{"formula": "Ag2HgSiSeTe3", "sg": "P1", "xc": "EV93", "remark": "doubtful", "hole effective mass (harmonic mean over directions) [mₑ]": 0.390}
{"formula": "PbB2ZrO6", "sg": "R-3", "xc": "TASK", "hole effective mass (harmonic mean over directions) [mₑ]": 3.130}
{"formula": "α-TeO2", "sg": "P41212", "xc": "LAK", "hole effective mass (harmonic mean over directions) [mₑ]": 2.120, "median photon energy hν for optical transitions [eV]": 6.772}
{"formula": "MgHfSi2O7", "sg": "C2", "xc": "r²SCAN", "hole effective mass (harmonic mean over directions) [mₑ]": 2.506, "median photon energy hν for optical transitions [eV]": 11.98}
{"formula": "CH2ClI", "sg": "Pna21", "case": "-0.5% biaxial strain in the (001) plane", "xc": "DFT-LDA", "hole effective mass (harmonic mean over directions) [mₑ]": 2.628}
{"formula": "C6H7IO3", "sg": "P1", "xc": "r²SCAN", "remark": "doubtful", "hole effective mass (harmonic mean over directions) [mₑ]": 6.285}
{"formula": "Ga2F3", "sg": "C2/m", "case": "at p = 16 GPa", "xc": "r²SCAN", "hole effective mass (harmonic mean over directions) [mₑ]": 0.773}
{"formula": "CsLaTi2O6", "sg": "P4/mmm", "xc": "rSCAN", "remark": "doubtful", "hole effective mass (harmonic mean over directions) [mₑ]": 1.704}
{"formula": "In2Al3AsP4", "sg": "R3m", "xc": "GGA-PBEsol", "hole effective mass (harmonic mean over directions) [mₑ]": 0.254, "VRH shear modulus G [GPa]": 37.77, "Young's modulus (Voigt–Reuss–Hill average) [GPa]": 97.00, "elastic tensor component C11 [GPa]": 132.0, "elastic tensor component C12 [GPa]": 49.19}
{"formula": "Y2C3N6", "sg": "C2/m", "case": "-2.4% (001) biaxial strain", "xc": "SCAN", "remark": "doubtful", "hole effective mass (harmonic mean over directions) [mₑ]": 1.559}
{"formula": "C14H18Au2Cl4N2", "sg": "C2/m", "case": "+1.5% equibiaxial strain in (001), other strain components zero", "xc": "r2SCAN+D3(BJ)", "remark": "doubtful", "hole effective mass (harmonic mean over directions) [mₑ]": 1.643}
{"formula": "ZnTe", "sg": "P6422", "case": "-3.6% equibiaxial strain in (11-20), other strain components zero", "experimental value": "unstrained ZnTe (zincblende, F-43m): hole mass = 0.65 m_e (300 K)", "xc": "r²SCAN", "hole effective mass (harmonic mean over directions) [mₑ]": 0.222, "E_strained − E_unstrained [meV per atom]": 31.63, "average in-plane stress (tensile positive) [GPa]": -5.749}